First-principles data

We ran PBEsol on the band of the umbrella of CH3 bonded to C (one mode per cell) at the reacting site before the step O-H* + O-Si(nPr)Cl2* → (O)2Si(nPr)Cl* + HCl (earlier: Si(nPr)Cl3 binds at O-H and loses Cl as HCl) on amorphous SiO2 with 4.1 OH per nm² (1.5 nm² cell) (remark: not checked against measurements; one small patch, and a learned potential made the glass) and found that its integrated IR absorption intensity per cell, polarised along the surface normal is 0.1 km/mol.